Computed values

We ran HSE06 on an Al atom (bonded to 4 O at 1.72 to 2.08 Å; 1.8 Å from the defect's centre; 1.6 Å into the amorphous Al2O3 from the interface) at an O vacancy (charge 0; 2.0 Å into the amorphous Al2O3 from the interface) in a stack of amorphous ZrO2 on amorphous Al2O3 (remark: one small model of the interface) and found that its ground-state IAO charge of Al is 0.96 e.